DFT results

r2SCAN+rVV10 run on Wulff shape of wurtzite (P63mc) ZnO, with water at a chemical potential of -1.0 eV from a free molecule's energy at 0 K, built from the faces (0001), (10-10), (11-20) (remark: not checked against measurements) finished: area share of the (10-10) faces = 66 %, area share of the (0001) faces = 28 %, area share of the (11-20) faces = 6.0 %